ordered Ge0.5Si0.5O2 (Imm2, No. 44); DFT (r2SCAN); E_form -2.35 eV per atom
MnFePdNi5 (Pmm2, No. 25); BLYP (remark: doubtful: it includes the strain energy of another functional's geometry); E_form -0.04 eV per atom